Calculated properties

| formula | symmetry | system | theory | remark | C_Q(¹⁷O) [MHz] |
|---|---|---|---|---|---|
| α-quartz SiO2 | P3221 | Ge on Si's site next to interstitial O, charge +1, spin 1/2, about C1 symmetry, nucleus: O with 1 O at 1.31 Å and 1 Ge at 1.93 Å, part of the defect and with the most spin | DD-PBE0 on HSE06 geometries | the sign means little, as η is near 1 | -13.6 |